PBE run on antifluorite magnesium silicide(111) surface, 7.3 Å thick finished: electron affinity = 2.39 eV